Computed values

When tetragonal PtRhCuAl3 (I4/mmm, tetragonal) is calculated with DFT-HSE06 (remark: doubtful: the cell and its end members may not have kept one structure), the formation energy referenced to the P4/mmm phases of Rh2CuAl3 and Pt2CuAl3 is 19.03 meV atom⁻¹. We ran DFT-r2SCAN on tetragonal Pt3RhCu2Al6 (I4mm, tetragonal) (remark: doubtful: the cell and its end members may not have kept one structure) and found that its formation energy referenced to the P4/mmm phases of Rh2CuAl3 and Pt2CuAl3 is 5.341 meV atom⁻¹.